Calculated properties

a learned potential, which relaxed it where DFT didn't gives Cu₂Dy₂Ge₅Ni (space group No. 99) a volume after relaxation with a machine-learning potential only of 17.19 Å3/atom, an energy of formation from structural optimisation using only a machine-learning force field of -0.476 eV/atom and a MLIP E_hull (MLIP-relaxed structure) of 103 meV/atom.
a learned potential, which relaxed it where DFT didn't predicts that Cu₉Rb₂S₆ (space group No. 5) has a volume after relaxation with a machine-learning potential only of 17.25 Å3/atom, an energy of formation from structural optimisation using only a machine-learning force field of -0.485 eV/atom and a MLIP E_hull (MLIP-relaxed structure) of 26 meV/atom.
a learned potential, which relaxed it where DFT didn't predicts that Bi₄Cu₃Mg₄ (space group No. 111) has a volume after relaxation with a machine-learning potential only of 21.97 Å3/atom, an energy of formation from structural optimisation using only a machine-learning force field of -0.161 eV/atom and a MLIP E_hull (MLIP-relaxed structure) of 32 meV/atom.